{"compound": "non-crystalline In-Zn oxide of metal composition In:Zn = 1:5", "system": "O atom (of a hydroxyl; neighbours Zn at 2.04 Å (which has 4 O), Zn at 2.06 Å (4 O), In at 2.47 Å (6 O); H at 0.989 Å; 0.99 Å from the defect) at interstitial H (charge +1; as a hydroxyl; nearest metals Zn at 2.4 Å, Zn at 2.4 Å, Zn at 2.5 Å, In at 2.7 Å and Zn at 2.7 Å), 1 eV broadening, energy scale calibrated to ZnO's measured peak", "method": "LAK with a full core hole on r²SCAN geometries", "remark": "such values missed their lab check; a learned potential made the glass", "O K-edge absorption onset at a cross section of 0.25 Mb [eV]": 533.20, "O K-edge XAS intensity-weighted average energy (IWAE, 528–548 eV) [eV]": 539.50, "O K-edge XANES peak energy (peak 1 of 3) [eV]": 535.5, "O K-edge absorption peak energy (2nd of 3 peaks) [eV]": 538.7, "O K-edge absorption peak energy (3rd of 3 peaks) [eV]": 547.3}
{"compound": "non-crystalline In-Zn oxide of metal composition In:Zn = 2:1", "system": "O atom (neighbours Zn at 1.93 Å (which has 4 O), Zn at 1.96 Å (5 O), In at 2.01 Å (5 O), Zn at 2.07 Å (5 O)), defect-free, quenched sample 2, 1 eV broadening, energy scale calibrated to ZnO's measured peak", "method": "r²SCAN with half a core hole", "remark": "such values missed their lab check; a learned potential made the glass", "O K-edge absorption onset at a cross section of 0.25 Mb [eV]": 531.54, "O K-edge XAS intensity-weighted average energy (IWAE, 528–548 eV) [eV]": 539.22, "O K-edge XANES peak energy (peak 1 of 3) [eV]": 535.0, "O K-edge absorption peak energy (2nd of 3 peaks) [eV]": 537.6, "O K-edge absorption peak energy (3rd of 3 peaks) [eV]": 545.7}
{"compound": "amorphous mixed oxide of indium, gallium and zinc in the atomic proportions 1:4:1", "system": "O atom (neighbours Ga at 1.84 Å (which has 4 O), Ga at 1.89 Å (4 O), Ga at 1.90 Å (4 O)), defect-free, quenched sample 8, 1 eV broadening, energy scale calibrated to ZnO's measured peak", "method": "r²SCAN with a full core hole", "remark": "such values missed their lab check; a learned potential made the glass", "O K-edge absorption onset at a cross section of 0.25 Mb [eV]": 533.16, "O K-edge XAS intensity-weighted average energy (IWAE, 528–548 eV) [eV]": 538.69, "O K-edge XANES peak energy (peak 1 of 2) [eV]": 534.8, "O K-edge absorption peak energy (2nd of 2 peaks) [eV]": 538.2}
{"compound": "amorphous InGaZnO₄ with a low mass density of 5.24 g cm⁻³", "system": "O atom (neighbours Ga at 1.82 Å (which has 4 O), Zn at 1.88 Å (4 O), In at 2.16 Å (5 O)), defect-free, quenched sample 7, 1 eV broadening, energy scale calibrated to ZnO's measured peak", "method": "r²SCAN with half a core hole", "remark": "such values missed their lab check; a learned potential made the glass", "O K-edge absorption onset at a cross section of 0.25 Mb [eV]": 531.97, "O K-edge XAS intensity-weighted average energy (IWAE, 528–548 eV) [eV]": 539.11, "O K-edge XANES peak energy (peak 1 of 4) [eV]": 534.2, "O K-edge absorption peak energy (2nd of 4 peaks) [eV]": 539.6, "O K-edge absorption peak energy (3rd of 4 peaks) [eV]": 541.3, "O K-edge XAS peak position (4th of 4 peaks) [eV]": 545.6}
{"compound": "amorphous mixed oxide of indium, gallium and zinc in the atomic proportions 3:1:1", "system": "O atom (neighbours Ga at 1.90 Å (which has 4 O), In at 2.09 Å (5 O), In at 2.22 Å (6 O), In at 2.43 Å (6 O); 2.0 Å from the defect) at an O vacancy (charge +2; the missing O was bonded to 2 In and 1 Ga; nearest metals Ga at 1.7 Å, In at 2.1 Å, In at 2.3 Å, In at 3.2 Å and Ga at 3.3 Å), 1 eV broadening, energy scale calibrated to ZnO's measured peak", "method": "r²SCAN with a full core hole", "remark": "such values missed their lab check; a learned potential made the glass", "O K-edge absorption onset at a cross section of 0.25 Mb [eV]": 532.04, "O K-edge XAS intensity-weighted average energy (IWAE, 528–548 eV) [eV]": 538.26, "O K-edge XANES peak energy (peak 1 of 2) [eV]": 534.4, "O K-edge absorption peak energy (2nd of 2 peaks) [eV]": 538.7}
{"compound": "amorphous mixed oxide of indium, gallium and zinc in the atomic proportions 2:3:1", "system": "O atom (neighbours Ga at 1.81 Å (which has 5 O), Ga at 1.83 Å (5 O), In at 2.09 Å (6 O)), defect-free, quenched sample 6, 1 eV broadening, energy scale calibrated to ZnO's measured peak", "method": "r²SCAN with half a core hole", "remark": "such values missed their lab check; a learned potential made the glass", "O K-edge absorption onset at a cross section of 0.25 Mb [eV]": 532.34, "O K-edge XAS intensity-weighted average energy (IWAE, 528–548 eV) [eV]": 539.77, "O K-edge XANES peak energy (peak 1 of 3) [eV]": 534.4, "O K-edge absorption peak energy (2nd of 3 peaks) [eV]": 539.5, "O K-edge absorption peak energy (3rd of 3 peaks) [eV]": 542.9}
{"compound": "amorphous In₂O₃", "system": "O atom (neighbours In at 2.14 Å (which has 5 O), In at 2.15 Å (6 O), In at 2.21 Å (5 O), In at 2.38 Å (6 O); 2.42 Å from the defect) at an O vacancy (charge 0; the missing O was bonded to 4 In; nearest metals In at 2.0 Å, In at 2.2 Å, In at 2.5 Å, In at 2.5 Å and In at 3.4 Å), 1 eV broadening, energy scale calibrated to ZnO's measured peak", "method": "r²SCAN with half a core hole", "remark": "such values missed their lab check; a learned potential made the glass; it may ionize in a larger cell", "O K-edge absorption onset at a cross section of 0.25 Mb [eV]": 530.28, "O K-edge XAS intensity-weighted average energy (IWAE, 528–548 eV) [eV]": 538.15, "O K-edge XANES peak energy (peak 1 of 3) [eV]": 533.4, "O K-edge absorption peak energy (2nd of 3 peaks) [eV]": 535.5, "O K-edge absorption peak energy (3rd of 3 peaks) [eV]": 539.3}
{"compound": "amorphous mixed oxide of indium, gallium and zinc in the atomic proportions 1:1:2", "system": "O atom (neighbours Zn at 1.96 Å (which has 3 O), Ga at 2.03 Å (3 O), In at 2.13 Å (5 O), Zn at 2.19 Å (4 O); 2.96 Å from the defect) at an O vacancy (charge 0; the missing O was bonded to 2 In, 1 Ga and 1 Zn; nearest metals Ga at 1.6 Å, In at 1.9 Å, Zn at 2.3 Å, In at 2.7 Å and Ga at 3.0 Å), 1 eV broadening, energy scale calibrated to ZnO's measured peak", "method": "r²SCAN with half a core hole", "remark": "such values missed their lab check; a learned potential made the glass; includes a lasting rearrangement of the glass", "O K-edge absorption onset at a cross section of 0.25 Mb [eV]": 531.31, "O K-edge XAS intensity-weighted average energy (IWAE, 528–548 eV) [eV]": 538.37, "O K-edge XANES peak energy (peak 1 of 2) [eV]": 532.9, "O K-edge absorption peak energy (2nd of 2 peaks) [eV]": 536.5}
{"compound": "amorphous In-Ga oxide (In:Ga = 3:1)", "system": "O atom (neighbours In at 2.11 Å (which has 6 O), In at 2.12 Å (6 O), In at 2.14 Å (6 O), In at 2.34 Å (6 O)), defect-free, quenched sample 3, 1 eV broadening, energy scale calibrated to ZnO's measured peak", "method": "r²SCAN with half a core hole", "remark": "such values missed their lab check; a learned potential made the glass", "O K-edge absorption onset at a cross section of 0.25 Mb [eV]": 531.60, "O K-edge XAS intensity-weighted average energy (IWAE, 528–548 eV) [eV]": 538.60, "O K-edge XANES peak energy (peak 1 of 3) [eV]": 533.4, "O K-edge absorption peak energy (2nd of 3 peaks) [eV]": 537.0, "O K-edge absorption peak energy (3rd of 3 peaks) [eV]": 540.0}
{"compound": "non-crystalline Ga-Zn oxide of metal composition Ga:Zn = 1:2", "system": "O atom (neighbours Ga at 1.77 Å (which has 3 O), Zn at 1.98 Å (4 O), Zn at 2.04 Å (4 O); 3.35 Å from the defect) at an O vacancy (charge +2; the missing O was bonded to 1 Ga and 2 Zn; nearest metals Zn at 1.7 Å, Ga at 2.6 Å, Zn at 3.1 Å, Zn at 3.2 Å and Ga at 3.3 Å), 1 eV broadening, energy scale calibrated to ZnO's measured peak", "method": "LAK with a full core hole on r²SCAN geometries", "remark": "such values missed their lab check; a learned potential made the glass", "O K-edge absorption onset at a cross section of 0.25 Mb [eV]": 530.70, "O K-edge XAS intensity-weighted average energy (IWAE, 528–548 eV) [eV]": 538.05, "O K-edge XANES peak energy (peak 1 of 5) [eV]": 531.2, "O K-edge absorption peak energy (2nd of 5 peaks) [eV]": 534.3, "O K-edge absorption peak energy (3rd of 5 peaks) [eV]": 535.8, "O K-edge XAS peak position (4th of 5 peaks) [eV]": 542.6}
{"compound": "non-crystalline In-Ga oxide of metal composition In:Ga = 1:2", "system": "O atom (neighbours Ga at 2.03 Å (which has 5 O), In at 2.08 Å (5 O), In at 2.11 Å (6 O), Ga at 2.12 Å (6 O)), defect-free, quenched sample 2, 1 eV broadening, energy scale calibrated to ZnO's measured peak", "method": "r²SCAN with a full core hole", "remark": "such values missed their lab check; a learned potential made the glass", "O K-edge absorption onset at a cross section of 0.25 Mb [eV]": 531.68, "O K-edge XAS intensity-weighted average energy (IWAE, 528–548 eV) [eV]": 539.03, "O K-edge XANES peak energy (peak 1 of 2) [eV]": 535.3, "O K-edge absorption peak energy (2nd of 2 peaks) [eV]": 540.9}
{"compound": "non-crystalline In-Ga oxide of metal composition In:Ga = 1:5", "system": "O atom (neighbours Ga at 1.85 Å (which has 5 O), Ga at 1.88 Å (5 O), Ga at 1.94 Å (4 O); 2.62 Å from the defect) at an O vacancy (charge 0; the missing O was bonded to 3 Ga; nearest metals Ga at 1.5 Å, Ga at 1.6 Å, Ga at 2.1 Å, Ga at 3.3 Å and Ga at 3.4 Å), 1 eV broadening, energy scale calibrated to ZnO's measured peak", "method": "r²SCAN with half a core hole", "remark": "such values missed their lab check; a learned potential made the glass", "O K-edge absorption onset at a cross section of 0.25 Mb [eV]": 532.15, "O K-edge XAS intensity-weighted average energy (IWAE, 528–548 eV) [eV]": 539.41, "O K-edge XANES peak energy (peak 1 of 3) [eV]": 535.9, "O K-edge absorption peak energy (2nd of 3 peaks) [eV]": 540.0, "O K-edge absorption peak energy (3rd of 3 peaks) [eV]": 545.0}